Calculated properties

compound; symmetry; system; method; remark; result
gas-phase dissociative ionization e⁻ + c-C4H8 → C4H7 (SMILES [CH]1CCC1) + H⁺ + 2 e⁻; -; parent molecule: cyclobutane; ωB97M-V//ωB97X-D3(BJ); -; thermodynamic threshold (T = 0 K) 17.65 eV
IGZO; R3m; Be on the Ga site (Be_Ga); DD-RSH-CAM; this method missed its lab check; lower limit of the stable charge states -1 e